a Σ9(114) grain boundary in W with O in hole 1 by r2SCAN (our DFT code, on a learned potential's structure, mesh ang: 24) → grain boundary segregation energy per defect -2.28 eV
a Σ27(115) grain boundary in Cu with O in hole 1 by r2SCAN (our DFT code, on a learned potential's structure, grain ang: 14, mesh ang: 32, relaxed ang: 10) → grain boundary segregation energy per defect -0.9 eV
a Σ5(310) grain boundary in W with its tight atom taken out by DFT (r2SCAN) → grain boundary segregation energy per defect -3.45 eV, excess volume per unit grain boundary area 0.327 Å
Σ3(112) GB in W with Si segregated to the large-volume substitutional site by PET-MAD (a learned potential) → grain boundary segregation energy per defect -0.68 eV, excess volume per unit grain boundary area 1.11 Å
Ir Σ5(310) grain boundary with P at interstitial site 1 by DFT (r2SCAN) → grain boundary segregation energy per defect -2.52 eV, excess volume per unit grain boundary area 0.810 Å
Σ3(110) twist grain boundary in Mo with S substituted at both the loose site and the tight site by LDA (VASP, on a learned potential's structure, mesh ang: 32) → grain boundary segregation energy per defect -1.00 eV, grain boundary energy -0.91 J m-2
W Σ3(112) GB with interstitial H (site 3) and substitutional P (small-volume site) by r2SCAN (VASP, on a learned potential's structure, coarse mesh) → grain boundary segregation energy per defect -0.48 eV, grain boundary energy -0.43 J m-2
a Σ27(115) grain boundary in Cu with S in hole 1 by DFT (r2SCAN) → grain boundary segregation energy per defect -0.47 eV, excess volume per unit grain boundary area 1.15 Å, specific grain boundary resistance 0.658 fΩ m²
a Σ19(331) grain boundary in Rh with S in hole 1 by r2SCAN (our DFT code, on a learned potential's structure, grain ang: 18, mesh ang: 32, relaxed ang: 12) → grain boundary segregation energy per defect -1.46 eV, grain boundary energy -0.16 J m-2
Σ = 7 (123) boundary in Rh with F inserted into interstice 1 by r2SCAN (VASP, on a learned potential's structure, cutoff ev: 450, mesh ang: 32, semicore: True) → grain boundary segregation energy per defect -1.66 eV
(11-22) grain boundary in Ru with interstitial C at site 3 by r2SCAN (VASP, on a learned potential's structure, cutoff ev: 450, mesh ang: 32, semicore: True) → grain boundary segregation energy per defect 0.12 eV, grain boundary energy 0.87 J m-2
Σ27(115) grain boundary in Co with substitutional B at the tight site by r2SCAN (VASP, cutoff ev: 450, mesh ang: 32) → grain boundary segregation energy per defect -1.76 eV
a Σ11(113) grain boundary in Rh with C for its tight atom by r2SCAN (our DFT code, on a learned potential's structure, mesh ang: 32) → grain boundary segregation energy per defect 0.59 eV, grain boundary energy 1.27 J m-2
Σ13(510) grain boundary in tungsten with phosphorus segregated to interstitial site 3 by DFT (r2SCAN) → grain boundary segregation energy per defect -2.14 eV, grain boundary energy 1.13 J m-2, excess volume per unit grain boundary area 0.759 Å
Σ3(111) grain boundary in Cu, second form, with C for its roomy atom and its tight atom taken out, in a 5-fold cell by DFT (r2SCAN) → grain boundary segregation energy per defect 0.25 eV, grain boundary energy 1.06 J m-2, excess volume per unit grain boundary area 0.563 Å, specific grain boundary resistance 0.436 fΩ m²
Σ = 3 (111) boundary in molybdenum with oxygen occupying interstice 2 (2-fold cell) by r2SCAN (our DFT code, on a learned potential's structure, mesh ang: 32) → grain boundary segregation energy per defect -2.53 eV, grain boundary energy 0.9 J m-2
a Σ3(111) grain boundary in Mo with its roomy atom taken out, in a 2-fold cell by r2SCAN (our DFT code, on a learned potential's structure, mesh ang: 32) → grain boundary segregation energy per defect -2.34 eV, grain boundary energy 2.426 J m-2
a Σ19(331) grain boundary in Rh with O in hole 1 by r2SCAN (VASP, on a learned potential's structure, coarse mesh) → grain boundary segregation energy per defect -1.53 eV
Σ3(112) grain boundary in Ir with B in hole 1 and S for its roomy atom and Si for its tight atom by DFT (r2SCAN) → grain boundary segregation energy per defect -1.27 eV, grain boundary energy -2.41 J m-2, excess volume per unit grain boundary area 2.25 Å
N-segregated Σ11(113) GB of Co (2× cell, interstitial position 1) by r2SCAN (our DFT code, mesh ang: 32) → grain boundary segregation energy per defect -0.66 eV, grain boundary energy 0.0500 J m-2
Σ11(113) GB in Rh with interstitial H at site 1 by DFT (r2SCAN) → grain boundary segregation energy per defect -0.19 eV, grain boundary energy 0.25 J m-2, excess volume per unit grain boundary area 0.242 Å, specific grain boundary resistance 0.231 fΩ m²
a (21-30) grain boundary in Ru with N in hole 1 by r2SCAN (VASP, on a learned potential's structure, cutoff ev: 450, mesh ang: 32, semicore: True) → grain boundary segregation energy per defect -1.87 eV
(10-13) grain boundary in ruthenium with sulfur replacing the host atom at the compressed site by LDA (Quantum ESPRESSO, on a learned potential's structure, mesh ang: 32) → grain boundary segregation energy per defect -0.91 eV
Ir Σ5(310) grain boundary with Si at interstitial site 1 by r2SCAN (our DFT code, on a learned potential's structure, mesh ang: 32, spin orbit: True) → grain boundary segregation energy per defect -1.08 eV
Cu Σ3(110) twist GB co-doped with O and S on the large- and small-volume substitutional sites, respectively by DFT (r2SCAN) → grain boundary segregation energy per defect -0.65 eV, excess volume per unit grain boundary area 1.43 Å
Cu Σ9(221) GB + C_i (site 1) + O_Cu (loose site) by r2SCAN (VASP, on a learned potential's structure, cutoff ev: 450, mesh ang: 32) → grain boundary segregation energy per defect -0.88 eV
Σ19(331) CSL boundary in Rh with N solute in interstitial void 1 by HSE06 (our DFT code, on a learned potential's structure, coarse mesh) → grain boundary segregation energy per defect -1.07 eV, grain boundary energy 0.35 J m-2
Cu Σ3(112) GB with interstitial C (site 1) and substitutional S (small-volume site) by PET-MAD (a learned potential) → grain boundary segregation energy per defect -0.0100 eV, excess volume per unit grain boundary area 1.59 Å
Σ3 (110) twist grain boundary in Mo with C at interstitial site 2 by DFT (r2SCAN) → grain boundary segregation energy per defect -1.24 eV, grain boundary energy -0.24 J m-2, excess volume per unit grain boundary area 0.265 Å, specific grain boundary resistance 0.868 fΩ m²
Co Σ9(114) GB (structure 2) + 2C_i (sites 1 and 3) by r2SCAN (our DFT code, mesh ang: 45) → grain boundary segregation energy per defect -0.8 eV, grain boundary energy 0.21 J m-2
a (10-11) grain boundary in Ru with O for its tight atom by DFT (r2SCAN) → grain boundary segregation energy per defect -1.46 eV, grain boundary energy -1.20 J m-2, excess volume per unit grain boundary area 0.660 Å
Σ3(112) twin boundary in rhodium with chlorine atoms occupying interstitial positions 1 and 3 by DFT (r2SCAN) → grain boundary segregation energy per defect -1.94 eV, grain boundary energy -2.57 J m-2, excess volume per unit grain boundary area 2.19 Å